HgCd₂S₃ (space group No. 9) by HSE => theoretical minimum vertical gap between the valence and conduction bands 1.52 eV, theoretical band gap including spin-orbit coupling 1.51 eV
MoSb₂O₆ (space group No. 42) by HSE => theoretical minimum vertical gap between the valence and conduction bands 3.05 eV, theoretical band gap including spin-orbit coupling 2.93 eV
CsDyBeTe3 (space group Cmcm) by HSE (remark: 4f levels left out) => theoretical minimum vertical gap between the valence and conduction bands 2.09 eV, theoretical band gap including spin-orbit coupling 1.79 eV
ordered Mg₀.₂Cd₀.₈O (space group No. 156) by HSE => theoretical minimum vertical gap between the valence and conduction bands 0.94 eV